With r2SCAN meta-GGA, we obtain for the neutral Cd vacancy in PbCdTe2 in R-3m (28-atom simulation cell) (remark: doubtful) a DOS within ~0.4 eV of E_F of 0.292 states/eV per atom.